Crystal	Space group	Case	Functional	Result	measured
HgSbTeI	Cm	Ga substituting for Hg, 1 in 6	r2SCAN	lattice constant a 12.16 Å; lattice constant b 4.447 Å; lattice constant c 5.358 Å; mean distance from the doped site to its 2 nearest neighbours 2.685 Å; change in volume per atom -1.215 %	-
Y2Cu3Zn4Al intermetallic	P-4m2, #115	Si(Al), 1 out of 4	HSE06	substitution energy 0.02 eV	-
WMo10 intermetallic	C2/m, #12	-	PBEsol	volume 15.4 Å³/atom	-
La2Pd4InAl intermetallic	P-3m1, #164	-	MS1	density of states within about 0.2 eV of the Fermi level 0.501 states/eV per atom	-
yttrium orthotantalate	Pmn2_1, #31	(100)-oriented surface, 7.1 Å thick film	HSE06	ionization potential 6.75 eV	-
4H-zinc monosulfide	P6_3mc, #186	-	PBEsol	theoretical widest gap near the Fermi level 2.122 eV; theoretical gap between filled and empty levels 2.122 eV	band gap 3.85 eV (4H)
yttrium tantalum niobium germanide (Y2Ta3NbGe4)	C222, #21	-	SOGGA	density of states within about 0.4 eV of the Fermi level 0.331 states/eV per atom	-
AgCu7 intermetallic	Cmmm, #65	Li(Ag), 1 out of 4	BEEF-vdW	density of states within about 0.4 eV of the Fermi level 0.284 states/eV per atom	-